Hg$_3$Zn$_5$S$_6$Se$_2$ (P3m1) was studied in PET-MAD-S 1.6 (machine-learned potential), where its atomic volume equals 22.7 Å³/atom.

C$_4$H$_{12}$Br$_6$O$_4$Ta$_2$ (P-1) was studied in r²SCAN+D3(BJ), where its lowest Γ-point phonon frequency excluding acoustic modes (imaginary reported as negative) equals 28.54 1/cm.